DFT results

| Crystal | Space group | Theory | Bulk modulus [GPa] |
|---|---|---|---|
| Au₂In₄Pd | R3̄m | GGA-PBEsol | 86 |
| Cu₂Na | Fd3̄m | GGA-PBEsol | 71 |